| formula | symmetry | theory | remark | energy of formation [eV/atom] |
|---|---|---|---|---|
| Ga3AlSe4 | P3m1 | DFT (LDA) | doubtful: it includes the strain energy of another functional's geometry | -0.58 |